Calculated properties

According to DFT-r2SCAN, interstitial H near the interface of non-crystalline SiO2 on β-Ga2O3(010) (3.4 Å into the amorphous SiO2 from interface 1, bonded to 1 O at charge +1, bonded to 1 Si at charge -1, Fermi level at the VBM of β-Ga2O3, against H2 molecules) (remark: one site in one model; not checked against measurements) has a formation energy (charge 0) of 2.26 eV.
At the rev-vdW-DF2 level, NH2 adsorbed on the (0001) surface of Ru precovered with 3.1 Me-amd per nm² (1.59 nm² cell, Me-amd: N,N'-dimethylacetamidinate) (remark: this method missed its lab check on clean surfaces) shows a formation energy (against NH3(g) and H2(g)) of -0.41 eV.
At the rev-vdW-DF2 level, OH(ad) on a Mo(110) slab preloaded with 2.3 C5H4Et groups per nm² (slab cell with a surface area of 1.75 nm²) (remark: this method missed its lab check on clean surfaces) shows a formation energy (against H2O(g) and H2(g)) of -1.18 eV.
At the DFT-HSE06 level, V_O near the Al2O3/In0.5Ga0.5As(001) interface (As-terminated In0.5Ga0.5As) (1.3 Å into the amorphous Al2O3 from interface 2, the lower As-terminated (001) face of In0.5Ga0.5As against Al2O3, at a site bonded to 3 Al, Fermi level at the VBM of In0.5Ga0.5As, against O2 molecules) (remark: one site in one model; includes a wider rearrangement of the stack; not checked against measurements) shows a formation energy (charge +1) of 5.81 eV.